DFT results

PtSi [Pnma], MnP-type structure, axes b < a < c, in tension along [100], other stresses relaxed
functional: r2SCAN meta-GGA
remark: in r2SCAN the structure is unstable, or nearly so, even before it's strained
transverse strain (along [010], at 1% tensile strain): -0.4 %
transverse strain (along [010], at 2.5% tensile strain): -1.0 %
transverse strain (along [010], at 5% tensile strain): -2.0 %
transverse strain (along [010], at 7.5% tensile strain): -3.1 %
transverse strain (along [010], at 10% tensile strain): -4.0 %
transverse strain (along [010], at 11.5% tensile strain): -4.5 %

non-crystalline In-Ga oxide of metal composition In:Ga = 2:1, In atom (bonded to 6 O; 3.51 Å from the defect) at an O vacancy holding one H (charge -1; as H on metal; the missing O was bonded to 2 In and 1 Ga; nearest metals Ga at 1.9 Å, In at 2.1 Å, In at 2.3 Å, In at 3.2 Å and Ga at 3.3 Å)
functional: r2SCAN meta-GGA
remark: such values missed their lab check, which had only other elements; a learned potential made the glass; metals trap two of the electrons, and in HSE06 such forms are almost never as stable as charge +1
quadrupole coupling C_Q of ¹¹⁵In: 261 MHz
field-gradient asymmetry η: 0.33

amorphous InGaZnO_x (In/Ga/Zn molar ratio 10/1/1), In atom (bonded to 6 O at 2.09 to 2.35 Å), defect-free, melt-quenched sample 6
functional: r2SCAN meta-GGA
remark: such values missed their lab check, which had only other elements; a learned potential made the glass
quadrupole coupling C_Q of ¹¹⁵In: -178 MHz
field-gradient asymmetry η: 0.47

bare molybdenum (110) substrate, band of the bend of CH bonded to two C and two Mo (the 7th highest in wavenumber of 7 such; 3 modes per cell) at the reacting site before the step C5H5* → C5H4* + H* (earlier: Cp is adsorbed alone), computational cell 1.1 nm² in area
functional: r2SCAN+rVV10
remark: such values missed their lab check in r2SCAN+rVV10
harmonic wavenumber of the band's lowest mode: 755 cm-1
harmonic wavenumber of the band's highest mode: 791 cm-1

reaction NiCp2* → Ni(Cp)* + (Cp)* on Ni/Si-terminated NiSi(111) precovered with 7.8 Ni per nm², slab area 1.54 × 10⁻¹⁴ cm² per cell
functional: harmonic transition-state theory on r2SCAN+rVV10//rev-vdW-DF2
remark: the same calculation in rev-vdW-DF2 missed its lab check on clean surfaces' barriers; an adsorbate's ring lies on the surface, and has nearly left its metal; may be too fast, as any rise to the separated fragments isn't counted
log10 of the forward rate constant in s⁻¹ (200 °C): 12.2
log10 of the forward rate constant in s⁻¹ (300 °C): 12.4
log10 of the forward rate constant in s⁻¹ (400 °C): 12.5

freestanding ZrO2 membrane with (001) faces and 6 cation layers, derived from the polar oIII polymorph (Pca2_1), c as the polar axis, negative surface decorated with H⁺ and positive surface with OH⁻, 3 of each per 1×2 cell of area 53 Å²
functional: one-shot HSE06 on r2SCAN+rVV10 orbitals and geometries
remark: not checked against measurements; includes the effect of the field from its faces' net charge; rough, as the bare film leaves this phase
energy change from the bare film (per pair of charges put on the faces, taking up H2O, negative if favorable): -1.178 eV

beta-Ga2O3 [C2/m], Ti on Ga's site next to a vacancy of Ga, charge +1, spin 1/2, on the Ga site with 4 O at a mean 1.84 Å and the Ga site with 4 O at a mean 1.84 Å, about C2 symmetry, nucleus: O with 4 Ga at 1.88 to 2.09 Å, 2.79 Å from the atom with the most spin, mean of 2 alike
functional: HSE06 hybrid DFT
remark: the ground state is unsure; may be spin-contaminated
net p spin on the atom (in its PAW sphere): 0.018 electrons

Ga7AlAs8 [F-43m], substitutional tin on the arsenic site, ordered alloy, 16e, Ga×4 at 2.46 Å on average, atoms exchanged with elemental reservoirs
functional: r2SCAN with HSE06 band edges
remark: not checked against measurements
formation energy with Fermi level in mid gap: 1.74 eV
most stable charge with Fermi level in mid gap: -1 e

α-Al2O3 [R-3c], Hf on Al's site next to interstitial O, charge 0, spin 1/2, about C1 symmetry, nucleus: O with 2 O at 1.88 to 2.12 Å, 2 Al at 1.89 to 1.91 Å and 1 Hf at 2.08 Å, part of the defect, 1.88 Å from the atom with the most spin
functional: HSE06 hybrid DFT
remark: this charge is never the stable one
isotropic ¹⁷O hyperfine coupling a: -115 MHz
axial ¹⁷O hyperfine coupling b (A∥ = a + 2b): -69.5 MHz
quadrupole coupling eQVzz/h of ¹⁷O: -6.10 MHz
field-gradient asymmetry η: 0.49
net spin on the atom (in its Voronoi cell): 0.400 electrons
net s spin on the atom (in its PAW sphere): 0.016 electrons

anatase TiO2 (I41/amd) with Si on 1.56% of the Ti sites (4.6×10²⁰ cm⁻³), periodic array of neutral dopants, at the undoped r2SCAN lattice, no spin-orbit coupling
functional: r2SCAN meta-GGA
remark: not checked against measurements
shift of the valence band edge on doping (aligned at the host's cores): 0.013 eV
spectral weight kept by the valence band edge: 98 %
share of the valence band edge on Si: 0.0 %
shift of the conduction band edge on doping (aligned at the host's cores): 0.021 eV
spectral weight kept by the conduction band edge: 98 %
share of the conduction band edge on Si: 0.0 %

amorphous InGaZnO_x (In/Ga/Zn molar ratio 2/1/3), In atom (bonded to 6 O; to 5 O without the defect; 3.06 Å from the defect) at an O vacancy (charge +2; the missing O was bonded to 2 In and 1 Zn; nearest metals Zn at 2.4 Å, Zn at 2.6 Å, In at 2.7 Å, In at 3.0 Å and In at 3.1 Å)
functional: LAK on r2SCAN geometries
remark: such values missed their lab check, which had only other elements; a learned potential made the glass
quadrupole coupling C_Q of ¹¹⁵In: 374 MHz

TiAl [P4/mmm], free-standing 2.95 nm thick (110) film, indices of the four-atom cell, 21 atomic layers, both faces Al-terminated, 300 K, current along [1-10]
functional: RPBE on rescaled r2SCAN geometries
remark: not checked against measurements; functionals differ widely on its moments
ballistic conductance per width: 26.9 G₀/nm
ballistic conductance per cross-sectional area: 0.698 ×10¹⁵ S/m²
ratio to the bulk's ballistic conductance per area: 0.828
ratio to the bulk's conductivity (at the same constant relaxation time): 0.735

reaction IrCp(CO)2* → Ir(cyclo[CCHCHCHCH])(CO)2* + H* on Ir(100)
functional: RPBE//rev-vdW-DF2
remark: an adsorbate's ring lies on the surface, and has nearly left its metal; it probably has a faster way to split
activation barrier from the adsorbed reactant: 0.70 eV

gas-phase dissociative ionization e⁻ + Ga(OH)(Me-amd)2 → Ga(OH)(Me-amd) + Me-amd⁺ (rearranged) + 2 e⁻, Me-amd: N,N'-dimethylacetamidinato
functional: PBE0-D3(BJ)//ωB97X-D3(BJ)
remark: not checked against measurements
thermochemical threshold energy at 0 K: 11.77 eV

cassiterite (SnO2), substitutional calcium on the tin site, total magnetic moment 2 μB for q = 0 and 1 μB for q = -1
functional: DD-r2SCAN
remark: such values missed their lab check
vertical emission energy if radiative (electron capture at charge 0): 1.06 eV
vertical photoionization energy (electron release from charge -1): 3.65 eV
vertical emission energy if radiative (hole capture at charge -1): 0.34 eV
vertical photoionization energy (hole release from charge 0): 2.93 eV

MoC [P-6m2], Au migration by the vacancy mechanism, on C's site, paired with a vacancy of C, rich limits set by the pure elements or spontaneous vacancies, ignoring other compounds
functional: r2SCAN meta-GGA
remark: this method missed its lab check; an upper bound; diffusion in real samples may be far faster
activation energy of diffusion with equilibrium vacancies (Mo-rich): 4.06 eV
activation energy of diffusion with equilibrium vacancies (C-rich): 4.49 eV